At the hybrid DFT (HSE06) level, the (100) facet of tetragonal ScPtCu (space group I4mm) (6.7 Å thick film) shows a work function of 3.63 eV. At the TM level, a Cu-on-Rh substitution in orthorhombic MoIr<sub>2</sub>Rh (space group Cmcm) (1/8 substitution) shows a density of states within about 0.4 eV of the Fermi level of 0.715 states/eV per atom.